[DFT-PBE] GaBiO4 (P3121), +1.5% equibiaxial strain in (0001): out-of-plane strain ε_⊥ for the (0001) orientation = -0.695 %